{"formula": "Fe2AlGa3", "sg": "C2, monoclinic", "xc": "PBEsol", "remark": "doubtful: the cell and its end members may not have kept one structure", "excess enthalpy over a mechanical mixture of Fddd FeAl2 and Fddd FeGa2 [meV atom⁻¹]": -8.795}